Calculations on orthorhombic SrHfO3(001)/cubic InSb(110) with r2SCAN+rVV10 yield a work of interfacial separation of 0.60 J/m² and an interfacial dipole of -0.74 eV.
With AM05, we obtain for potassium (Im-3m) a second-order elastic constant C33 of 3.9 GPa.
With r2SCAN, we obtain for SrCu2GeS4 (C2) a Ge a-axis RMS displacement at 298 K of 0.092 Å, a root-mean-square displacement of germanium atoms along b at 298 K of 0.089 Å, a root mean square atomic displacement (Ge, ∥ c, 298 K) of 0.099 Å, a S a-axis RMS displacement at 298 K of 0.104 Å, a root-mean-square displacement of sulfur atoms along b at 298 K of 0.101 Å and a root mean square atomic displacement (S, ∥ c, 298 K) of 0.107 Å.
Calculations on I41/amd WB(112) on Pnma LaAsTe(101) with r2SCAN+rVV10 with HSE06 band edges (remark: this method failed a lab check: a barrier's change between two metals on one substrate) yield a Schottky barrier Φ_p of 0.32 eV.